With r²SCAN, we obtain for Cu1 Sc1 Sn1 [P63mc, no. 186] a states at the Fermi level of 0.15 per eV per atom.
Calculations on Al3 Hf1 Sc12 [P4/mmm, no. 123] with r²SCAN yield a states at the Fermi level of 0.75 per eV per atom.